DFT results

- Cd8S2Se5Te in Cm, #8, neutral Se vacancy (site 5 of 5), 32-atom supercell, elemental reference states: GGA-PBEsol formation energy 2.52 eV
- Sc4PdGa3 in Pmm2, #25, neutral antisite Sc on the Ga sublattice (site 2 of 3), 32-atom supercell, elemental reference states: r²SCAN formation energy 1.87 eV